{"compound": "amorphous Al2O3 with 7.2 OH per nm²", "system": "C atom (in C12H31MoN4; bonded to 3 H and N; C-N 1.46 Å; one of 3 alike) of reacted Mo(NtBu)2(NMe2)2 (turned into C12H31MoN4 (with H from the slab, on O)), coverage 0.45 per nm²", "method": "r2SCAN on r2SCAN+rVV10 geometries", "remark": "one small patch, and a learned potential made the glass; the surface is metastable, as it has a lower form; other products may be lower", "Bader charge of C (ground state) [e]": 0.40, "Bader charge of C (with the core hole, counting its charge) [e]": -0.77, "adsorbate's gain of Bader electrons with the core hole (which overstates the charge transfer)": 0.07, "range of the initial-state C 1s shifts over the like atoms (highest less lowest) [eV]": 0.20}
{"compound": "gas-phase dissociative ionization e⁻ + La(NH2)(OEt)2 → La(OEt)2 + NH2⁺ + 2 e⁻", "method": "B2GP-PLYP-D3(BJ)//ωB97X-D3(BJ)", "remark": "not checked against measurements", "thermochemical threshold energy at 0 K [eV]": 14.87}
{"compound": "acetylacetone (enol) adsorbed on zinc-blende ZnS(110), with one H2S for each top Zn, a third of them split into SH and H", "system": "coverage 0.82 per nm², intact", "method": "r2SCAN+rVV10", "remark": "not checked against measurements", "adsorption energy (negative if bound) [eV]": -0.63}
{"compound": "O vacancy close to the Ge(001)/Al₂O₃ interface", "system": "0.6 Å into the amorphous Al2O3 from interface 2, the lower (001) face of Ge against Al2O3, at a site bonded to 1 Al + 2 Ge, Fermi level at the VBM of Ge, against O2 molecules", "method": "r2SCAN meta-GGA", "remark": "one site in one model; not checked against measurements", "formation energy (charge 0) [eV]": 3.72, "formation energy (charge -1) [eV]": 4.93}
{"compound": "amorphous In₂O₃", "system": "O atom (bonded to 4 In; 2.78 Å from the defect) at an O vacancy (charge 0; the missing O was bonded to 3 In; nearest metals In at 1.8 Å, In at 2.0 Å, In at 2.6 Å, In at 3.5 Å and In at 3.8 Å)", "method": "r2SCAN meta-GGA", "remark": "such values missed their lab check; a learned potential made the glass; the structure isn't a minimum in HSE06", "quadrupole coupling C_Q of ¹⁷O [MHz]": 2.17, "field-gradient asymmetry η": 0.09}
{"compound": "F_O defect in a-In-Ga-O (In/Ga = 1/5)", "system": "O site originally coordinated by two Ga at 1.84 and 1.87 Å and one In at 2.09 Å", "method": "HSE06 (relaxed in HSE06)", "remark": "a learned potential made the glass; not checked against measurements; one site in one model; one of its charges may have a lower form; includes a lasting rearrangement of the glass", "transition level below conduction band (+1/-1) [eV]": -0.54}
{"compound": "amorphous GaZnO_x (Ga/Zn = 1/1)", "system": "O atom (bonded to 1 Ga and 3 Zn; to 1 Ga and 2 Zn without the defect; 3.88 Å from the defect) at an O vacancy holding one H (charge -1; as H on metal; the missing O was bonded to 2 Ga and 1 Zn; nearest metals Ga at 1.7 Å, Ga at 2.0 Å, Zn at 2.2 Å, Ga at 3.6 Å and Ga at 3.6 Å)", "method": "LAK on r2SCAN geometries", "remark": "such values missed their lab check; a learned potential made the glass; metals trap two of the electrons", "quadrupole coupling C_Q of ¹⁷O [MHz]": 2.52}
{"compound": "hexagonal GaN", "system": "oxygen–scandium defect pair (O_N–Sc_Ga), charge state +1", "method": "r2SCAN meta-GGA", "Bader charge of Ga (mean over 3 atoms 2.5 Å from the defect's centre) [e]": 1.64, "Bader charge of N (mean over 3 atoms 2.6 Å from the defect's centre) [e]": -1.66, "Bader charge of N (one atom 3.0 Å from the defect's centre) [e]": -1.62, "Bader charge of N (mean over 4 atoms 3.3 Å from the defect's centre) [e]": -1.61, "Bader charge of N (mean over 2 atoms 3.7 Å from the defect's centre) [e]": -1.61, "Bader charge of N (mean over 2 atoms 4.0 Å from the defect's centre) [e]": -1.61}
{"compound": "V_SiH_3 complex near the SiO₂/Si₀.₇₅Ge₀.₂₅(001) interface with the Si₀.₇₅Ge₀.₂₅ strained to Si", "system": "distance from interface 1 into the Si₀.₇₅Ge₀.₂₅: 3.5 Å", "method": "r2SCAN meta-GGA", "remark": "one site in one model; one charge is only metastable; the same calculation in HSE06 missed its lab check", "transition level above valence band of Si0.75Ge0.25 (+1/0) [eV]": -0.35}
{"compound": "the reaction cyclo[C(CHCHO)CHCHCHCH]* → cyclo[C(CHCH)CHCHCHCH]* + O* on Rh(100)", "method": "harmonic transition-state theory on rev-vdW-DF2", "remark": "this method missed its lab check on barriers", "log10 of the forward rate constant in s⁻¹ (200 °C)": -0.6, "log10 of the forward rate constant in s⁻¹ (300 °C)": 1.7, "log10 of the forward rate constant in s⁻¹ (400 °C)": 3.4, "log10 of the backward rate constant in s⁻¹ (300 °C, per site at unit coverages)": 0.9, "log10 of the reaction probability per collision from the gas (300 °C)": 0.0}
{"compound": "amorphous SiO₂ with 4.1 OH/nm²", "system": "band of the torsion of CH3 bonded to N (mixed with the antisymmetric Hf-N stretch of N bonded to two C and Hf; rock of CH3 bonded to N; one mode per cell) at the reacting site before the step O-H* + O-Hf(C5H5)(NMe2)2* → (O)2Hf(C5H5)(NMe2)* + HNMe2 (earlier: HfCp(NMe2)3 binds at O-H and loses NMe2 as HNMe2), simulation cell of 1.5 nm²", "method": "r2SCAN+rVV10", "remark": "not checked against measurements; one small patch, and a learned potential made the glass", "infrared intensity (per cell, field normal to the surface) [km/mol]": 1.4}
{"compound": "2H-AlN", "system": "antimony-on-nitrogen substitution, overall spin moment 2 μB when the defect charge is +2, 1 μB when it is +1", "method": "r2SCAN meta-GGA", "remark": "the spin is unsure", "mass-weighted displacement ΔQ between the charge states (+2/+1) [amu^½ Å]": 1.27, "largest displacement of an atom between the charge states (+2/+1) [Å]": 0.08}
{"compound": "gas-phase ligand-exchange reaction IrH₃F₃ + AlH₃ → IrH₄F₂ + AlH₂F", "method": "ωB97X-D3(BJ)", "Al-H distance (reacting bond in the second reactant) [Å]": 1.59, "Al-H Mayer bond order (reacting bond in the second reactant)": 0.95, "Hirshfeld charge on the Al in the second reactant [e]": 0.49}
{"compound": "2H-MoSe₂ (P63/mmc) with a substitutional Zr_Mo density of 6.7×10²⁰ cm⁻³ (4.17% of the Mo sublattice)", "system": "bulk layered material, ordered neutral dopants, lattice constants fixed at pristine r2SCAN+rVV10 values, SOC neglected", "method": "r2SCAN on r2SCAN+rVV10 geometries", "remark": "the same calculation in HSE06 missed its lab check; the sampled k-points may miss some valleys", "optical effective mass (undoped host with as many holes in jellium) [m_e]": 1.01, "unscreened plasma energy (undoped host with as many holes in jellium) [eV]": 1.36}
{"compound": "ruthenium", "space_group": "P63/mmc, No. 194", "system": "F-N complex (off-center substitutional F at the Ru site, interstitial N), 96-site supercell, F–N distance 2.47 Å, no shared host neighbors, F coordinated by 3 Ru and N by 5 Ru", "method": "PBEsol on rescaled r2SCAN geometries", "remark": "not checked against measurements; may include binding to the vacancy beside F; the interaction reaches far, so further shells and periodic images may matter", "binding energy (positive if they attract) [eV]": 1.197}
{"compound": "silicon nitride wet-etch step in which aqueous F⁻ with NH₄⁺ breaks the Si-N bond of the model cluster Si(NHSiH₃)₂(NH₂)-NH₂", "system": "3 additional explicit water molecules, 1 M preassociated etchant, alternative associative pathway, not the lowest path found", "method": "r2SCAN-D4/SMD//B3LYP-D4", "remark": "this method missed its lab check; ωB97M-V's Si-N barriers are far below those from measured etch rates", "Gibbs energy barrier at 25 °C (largest rise from the reactants or any minimum reached first) [kJ/mol]": 43.0}